Calculated properties

## excess Mn atom dissolved in methylated organosilicate (SiCOH), one –CH3 per Si, averaged over the lowest-energy site in each cell
r2SCAN+rVV10 on r2SCAN geometries results
remark: not checked against measurements; the glass is a bond-switching model
double donor level (1+/2+) above Ev: 2.45 eV
donor level (0/1+) above Ev: 2.85 eV

## silicon carbodiimide nitride (Si2CN4) in Aea2, no. 41, La-on-Si substitution (La_{Si})
hybrid DFT (HSE06) results
remark: less sure for a partly filled d or f shell; the host's gap may be too narrow; not checked against measurements
transition level (1+/3+) above Ev: 0.34 eV
transition level (1+/3+) below Ec: 5.44 eV
donor level (0/1+) above Ev: 0.35 eV
donor level (0/1+) below Ec: 5.43 eV

## Ti on Se's site in free-standing monolayer InSe
r2SCAN+rVV10 with spin–orbit coupling results
remark: the same atoms are lower as another defect; such values missed their lab check
acceptor level (1−/0) above Ev: 2.03 eV
acceptor level (1−/0) below Ec: 0.02 eV
charge-state transition energy E(0/-1) on the absolute vacuum scale: -4.21 eV

## ordered Mg0.75Cd0.25Te in P-43m, no. 215, Cu-on-Cd substitution (Cu_{Cd}), ordered phase of the alloy
G0W0 from r2SCAN + r2SCAN+rVV10 relaxation energies results
remark: spin-orbit coupling matters here, and is left out; less sure for a partly filled d or f shell; the host's gap may be too narrow; not converged with the cell's size; not checked against measurements
acceptor level (1−/0) above Ev: 1.14 eV

## β-gallium oxide in C2/m, no. 12, Ir-on-Ga substitution (Ir_{Ga}), minimum-energy configuration at every charge state
DFT (r2SCAN) results
remark: not checked against measurements
double donor level (1+/2+) above Ev: 0.50 eV
d(ET − EV)/dp, +2/+1 level: -2 meV/GPa
pressure coefficient of EC − ε(+2/+1): 47 meV/GPa

## zinc-blende GaAs in F-43m, S on As's site next to a vacancy of As, net spin 0 μB at charge 0 and 1 μB at charge -1
DFT (r2SCAN) results
remark: the same atoms are lower as another defect; it has rearranged away from the named sites; this method missed its lab check
acceptor level (1−/0) above Ev: 0.46 eV
acceptor level (1−/0) below Ec: 0.50 eV

## ZrSiO4 in I41/amd, interstitial Al
hybrid DFT (HSE06) results
remark: a lower state may be missing; the host's gap may be too narrow; this method missed its lab check
transition level (1+/3+) above Ev: 4.81 eV
transition level (1+/3+) below Ec: 1.64 eV
donor level (0/1+) above Ev: 5.49 eV
donor level (0/1+) below Ec: 0.97 eV

## zinc-blende indium phosphide in F-43m, no. 216, W-on-In substitution (W_{In}), total spin moment of 2 μB in the +1 charge state and 1 μB in the 0 charge state
hybrid DFT (HSE06) results
donor level (0/1+) above Ev: 1.19 eV
donor level (0/1+) below Ec: 0.16 eV

## diamond-cubic germanium, As substitutional next to a P substitutional (As_{Ge}–P_{Ge}), total spin moment of 0 μB in the +2 charge state and 1 μB in the +1 charge state
hybrid DFT (HSE06) results
remark: the pair isn't bound at some charges
double donor level (1+/2+) above Ev: 0.23 eV
double donor level (1+/2+) below Ec: 0.56 eV

## single interstitial Co atom in a-As2Se3, averaged over the lowest-energy site in each cell
HSE06 on r2SCAN geometries results
remark: not checked against measurements; a learned potential made the glass; the guest binds to a flaw of the glass in some cells; charge or spin leaves the guest in some cells; an electronic state is unsure; this method may prefer other sites; inside a band
triple donor level (2+/3+) above Ev: -0.17 eV

## cubic Y2O3 in Ia-3, Zr on Y's site next to a vacancy of O, in its lowest form at each charge
HSEsol results
remark: the spin is unsure; not checked against measurements
acceptor level (1−/0) above Ev: 5.34 eV
d(ET − EV)/dp, 0/-1 level: 20 meV/GPa
pressure coefficient of EC − ε(0/-1): 7 meV/GPa

## ordered Mg0.125Zn0.875Se in F-43m, no. 216, K interstitial (K_{i}), ordered phase of the alloy
HSE06 + a hydrogenic model with r2SCAN's band mass results
remark: a lower state may be missing; the host's gap may be too narrow; this method missed its lab check
donor level (0/1+) above Ev: 2.47 eV
donor level (0/1+) below Ec: 0.02 eV

## alpha-quartz silica, Ge-on-Si substitution next to an O vacancy (Ge_{Si}–V_{O}), net magnetization 1 μB (q = +1), 0 μB (q = 0), metastable geometry for q = +1
DD-r2SCAN results
remark: one charge is never the lowest (negative U)
donor level (0/1+) above Ev: 3.48 eV
donor level (0/1+) below Ec: 7.10 eV

## 3R-MoS2 in R3m, Ge on Mo's site
hybrid DFT (HSE06) results
acceptor level (1−/0) above Ev: 0.17 eV

## Al7BN8 in Cm, P on N's site, an ordered alloy, on the 2a site with 1 B + 3 Al neighbours at a mean 1.83 Å
r2SCAN with HSE06 band edges results
remark: an unsure finite-size correction; the host's gap may be too narrow
transition level (4+/6+) above Ev: 0.94 eV
transition level (4+/6+) below Ec: 4.14 eV
transition level (2+/4+) above Ev: 1.11 eV
transition level (2+/4+) below Ec: 3.97 eV

## GaAlSb2 in P-4m2, Be on Ga's site, an ordered alloy
r2SCAN+rVV10 with HSE06 band edges + a hydrogenic model with r2SCAN's band mass results
remark: spin-orbit coupling matters here, and is left out; this method missed its lab check
acceptor level (1−/0) above Ev: 0.02 eV
acceptor level (1−/0) below Ec: 1.07 eV